crystal  method  remark  E<sub>a</sub> relative to separately adsorbed reactants [eV]
MoO<sub>2</sub>(CH<sub>3</sub>)Cl + H → MoO<sub>2</sub>Cl + CH<sub>4</sub> reaction with all species adsorbed on Mo(111)  RPBE//rev-vdW-DF2  -  0.72
surface reaction CHNC(CH3)NC* + O* ⟶ CNC(CH3)NC* + OH* on the Ru(10-15) slab  r2SCAN+rVV10//rev-vdW-DF2  the same calculation in rev-vdW-DF2 missed its lab check  1.70
NH<sub>3</sub> + F → NH<sub>2</sub> + HF reaction with all species adsorbed on Rh(111)  rev-vdW-DF2  this method missed its lab check; a lower minimum lies just before the saddle  0.67